crystal & symmetry & system & method & remark & result \\
\hline
Pd2AuCu3Sn6 & R3 & - & WC & doubtful: it includes the strain energy of another functional's geometry & enthalpy of mixing ΔH_mix from the R3 end members AuCuSn2 and PdCuSn2 -13.83 meV/atom \\
B33 ZrNi & Cmcm & (010) face, 14.8 Å thick & DFT-PBEsol & - & WF 3.65 eV \\